Computed values

r2SCAN+rVV10 run on BaAg2Cl6 in Immm finished: absorption of a small sphere in water (400 to 700 nm) = 18 μm²/μm³, absorption of a small sphere in water (700 to 1350 nm) = 22 μm²/μm³
r2SCAN+rVV10 run on NiCu₂GeTe₄ in No. 121 finished: states at the Fermi level per eV per atom of its element (Cu 3d) = 0.23, states at the Fermi level per eV per atom of its element (Ni 3d) = 1.52, states at the Fermi level per eV per atom of its element (Ge 4s) = 0.052, states at the Fermi level per eV per atom of its element (Ge 4p) = 0.14, states at the Fermi level per eV per atom of its element (Te 5s) = 0.018, states at the Fermi level per eV per atom of its element (Te 5p) = 0.51
r²SCAN run on Zr₆CoGa₂ intermetallic in No. 189 finished: resistivity times mean free path along worst axis = 26.2 ×10⁻¹⁶ Ω m², spin polarisation of current = 23 %
r²SCAN run on Na₂LaIrH₈ (sodium lanthanum iridium hydride) in No. 164 finished: cohesive energy with spin-orbit coupling = 3.08 eV/atom